First-principles data

A (102)-oriented surface of BeCuAgSiTe4 (I-4) was studied in r2SCAN+rVV10, where its surface energy equals 0.54 J/m2.
Within r2SCAN, a (100)-oriented surface of Ga5Lu3O12 garnet (remark: may be polar) is found to have a surface energy of 2.09 J/m2.
Within r2SCAN, a (111)-oriented surface of Sn4HfMg3I18 (C2) is found to have a surface energy of 0.09 J/m2.
A (001)-oriented surface of Al2Ag2Pd2Ni (I4/mmm) (no spin) was studied in r2SCAN, where its surface energy equals 0.99 J/m2.
A (10-10)-oriented surface of hexagonal antiperovskite Ba3SbN was studied in r2SCAN+rVV10, where its surface energy equals 0.56 J/m2.
A (01-12)-oriented surface of Hf2BiNaO6 (R3) was studied in r2SCAN, where its surface energy equals 1.21 J/m2.
Within r2SCAN, the (103) surface of chalcopyrite CdSnP2 (I-42d) is found to have a surface energy of 0.73 J/m2.
A (101)-oriented surface of Al5GeP4 (I-4m2) was studied in PBEsol, where its surface energy equals 0.90 J/m2.